## Si2H6 on the (111) face of fluorinated bixbyite In2O3 with 3.4 bridging F/nm², coverage 0.56 × 10¹⁴ cm⁻², molecular state
rev-vdW-DF2//r2SCAN+rVV10 results
remark: not checked against measurements; at best metastable, as a reacted form is lower in r2SCAN+rVV10; a bond of the surface opens
adsorption energy, defined as E(adsorbate/surface) − E(surface) − E(free adsorbate): -0.53 eV

## TaN in P-62m, hexagonal, silver interstitial
optB86b-vdW on r2SCAN geometries results
remark: not checked against measurements; may not be converged with the cell's size; it pushes an atom of N off its site
E_sol(Ag) vs. bulk Ag: 9.82 eV

## Si in Fd-3m, cubic, 90° Shockley partial dislocation with an Ca interstitial, Burgers vector 1/6⟨112⟩, line along ⟨110⟩, glide plane (111), core structure: glide set, with the single-period reconstruction, one defect per 15.4 Å of line
HSE06 on r2SCAN geometries results
remark: the same calculation in r2SCAN missed its lab check; the clean core has a lower form, which was corrected for
defect–dislocation binding energy for q = +2, positive for attraction: 2.04 eV
defect–dislocation binding energy for q = +1, positive for attraction: 2.17 eV

## amorphous In-Ga-Zn-O (In:Ga:Zn = 1:4:1), O atom (bonded to 1 In and 2 Ga; 3.42 Å from the defect) at an O vacancy (charge 0; the missing O was bonded to 1 In, 2 Ga and 1 Zn; nearest metals Ga at 1.5 Å, Zn at 1.7 Å, Ga at 2.3 Å, In at 2.3 Å and Ga at 3.5 Å)
DFT (r2SCAN) results
remark: not checked against measurements; a learned potential made the glass; with the core hole its sign may differ
initial-state ΔBE(O 1s) vs. the O mean in the defect-free film: 0.07 eV
initial-state O 1s core-level shift (CLS) from the same atom's binding energy in the pristine structure: 0.04 eV

## GaP (110) surface, no adsorbates, etch step SOCl2(g) → Cl (on 1 Ga) + SOCl (on 1 P) (SOCl2 breaking its S-Cl bond), cell area 1.25 nm²
rev-vdW-DF2//r2SCAN+rVV10 results
remark: not checked against measurements
activation energy from the adsorbed state: 0.01 eV
relative energy of the transition state, with the separated reactants as zero: -0.71 eV
reverse activation barrier, Ea,rev: 0.93 eV
highest overall barrier between any state and a later state on the energy profile: 0.01 eV

## wurtzite GaN in P63mc, Li on Ga's site next to interstitial H, charge +1, spin 1, about Cs symmetry, nucleus: Ga with 4 N at 1.91 to 1.96 Å, 3.84 Å from the atom with the most spin, mean of 2 alike
PBEsol on HSE06 geometries results
CQ(⁶⁹Ga): -13.0 MHz
spin density integrated over the atom's Voronoi cell: 0.001 electrons

## zircon (ZrSiO4), substitutional nitrogen impurity at the oxygen site, charge +2, spin 1/2, about C1 symmetry, nucleus: O with 1 Si at 1.60 Å and 2 Zr at 2.15 to 2.35 Å, 2.5 Å from the atom with the most spin
hybrid DFT (HSE06) results
remark: a lower, rearranged state exists
Fermi contact hyperfine coupling a_iso of ¹⁷O: -5.88 MHz
A_dip(¹⁷O) (A∥ = A_iso + 2A_dip): -8.28 MHz
eQV_zz/h at the ¹⁷O nucleus: -2.95 MHz
asymmetry parameter η: 0.73
spin density integrated over the atom's Voronoi cell: 0.046 electrons
s-orbital spin population in the atom's PAW sphere: 0.001 electrons

## amorphous Ga-Zn oxide (Ga:Zn = 2:1), O atom (bonded to 2 Ga and 1 Zn; 2.73 Å from the defect) at an O vacancy holding one H (charge +1; as H on metal; the missing O was bonded to 2 Ga and 1 Zn; nearest metals Ga at 1.8 Å, Zn at 2.1 Å, Ga at 2.7 Å, Ga at 3.6 Å and Ga at 3.6 Å)
DFT (r2SCAN) results
remark: such values missed their lab check; a learned potential made the glass
¹⁷O NMR quadrupolar coupling parameter C_Q: 5.43 MHz
electric field gradient asymmetry parameter: 0.56

## beta-Si3N4, substitutional hafnium impurity at the silicon site neighboring a substitutional magnesium impurity at the silicon site, energetically preferred configuration in each charge state
DD-r2SCAN results
remark: not checked against measurements
relaxation volume in charge state 0: 18.0 Å^3
rate of change of formation energy with (001) in-plane biaxial tensile strain at charge 0: -640 meV/%
lowest slope of formation energy vs. tensile strain among defect orientations, uniaxial stress along [100], charge 0: -323 meV/%
highest slope of formation energy vs. tensile strain among defect orientations, uniaxial stress along [100], charge 0: -112 meV/%

## monoclinic HfO2 in P2_1/c, monoclinic, substitutional nitrogen impurity at the oxygen site neighboring a substitutional tantalum impurity at the hafnium site, O site surrounded by 3 Hf atoms averaging 2.08 Å away, m_tot(q = +3) = 1 μB, m_tot(q = +2) = 0 μB, q = +3 not in its ground-state configuration
HISS results
remark: one charge is never the lowest (negative U); the pair isn't bound at some charges
configuration coordinate displacement ΔQ for the +3/+2 transition: 2.77 amu^½ Å
largest atomic displacement between the +3 and +2 charge states: 0.16 Å

## V_As–2H complex near the Al2O3/Ga-terminated GaAs(001) interface, 1.7 Å inside GaAs from interface 1, the cation-terminated top GaAs (001) surface capped by Al2O3
HISS results
remark: one site in one model; one charge is only metastable; the passivant doesn't stay bonded at the defect; the defect moves or rebonds away from this site; includes a wider rearrangement of the stack; its depth differs with its charge; the same calculation in HSE06 missed its lab check
defect transition level (+3/+1) above EV of GaAs: -0.44 eV
defect transition level (+2/+1) above EV of GaAs: -1.64 eV

## zircon-type HfSiO4, substitutional iron impurity at the hafnium site, spin-polarized, total moment 7 μB at charge state +1 and 6 μB at charge state 0, not the lowest-energy structure but a metastable one at charge state 0
DFT (r2SCAN) results
remark: one charge would lose its carrier to a band; depends on the cell's size
configuration coordinate displacement ΔQ for the +1/0 transition: 1.71 amu^½ Å
largest atomic displacement between the +1 and 0 charge states: 0.18 Å